film of Sr2Nb5O9(001) on AlGaAs2(100) [zincblende (110)] by r2SCAN+rVV10 (remark: this method failed a lab check: work of separation) → W_sep 0.893 J/m2
film of MgSb2O6(100) on LaOF(001) by r2SCAN+rVV10 → W_sep 1.70 J/m2, minimum interfacial distance 1.99 angstrom, dipole potential step across the interface 1.53 eV
AgInSe2(101)/CaPdF6(01-12) heterostructure by r2SCAN+rVV10 with HSE06 band edges → barrier height for holes going from AgInSe2 to CaPdF6 3.46 eV, barrier height for electrons going from CaPdF6 to AgInSe2 -0.0942 eV
Cu3Au(111)/fluorite-structured PbF2(111) interface by r2SCAN+rVV10 → equilibrium interface separation deq 1.80 angstrom
film of PtGe2(110) on AlInN2(100) [wurtzite (11-20)] by r2SCAN+rVV10 → minimum interfacial distance 1.91 angstrom, dipole potential step across the interface 0.918 eV
film of δ-NbN(100) on RbLaO2(0001) by r2SCAN+rVV10 (remark: this method failed a lab check: work of separation) → W_sep 0.268 J/m2
Si(100) contacted by ZrC by r2SCAN → interface energy per unit area 1.20 J/m2
1L-ZrSe3 in contact with Mo(110) by r2SCAN+rVV10 with HSE06 band edges (remark: the sheet didn't stay whole; this method failed a lab check: a barrier's change between two contacts, against spectra) → n-type barrier height 0.113 eV, p-type barrier height 1.11 eV
a-SiO2/a-HfO2 (oxide layer: 50% Li + 50% Tc) by r2SCAN (remark: a learned potential made the glass) → thickness added by the inserted layer 3.50 angstrom, energy per cation with respect to the bulk crystalline oxide -0.666 eV
Ibam Ba2ZnBi2(110) on R3m Sb2TeSe2(0001) by r2SCAN+rVV10 → W_sep 0.410 J/m2, minimum interfacial distance 3.38 angstrom
Fm-3m Al(110) on Ia-3 Mg3P2(110) by r2SCAN+rVV10 (remark: this method failed a lab check: work of separation) → W_sep 1.02 J/m2
film of BaAg2(011) on WB(001) by r2SCAN+rVV10 → W_sep 1.76 J/m2, minimum interfacial distance 2.19 angstrom, work function difference (BaAg2 minus WB) -2.29 eV